DFT results

* MgCr3O(PO4)3 (P21/m): r²SCAN+U m*h,b 3.1 m_0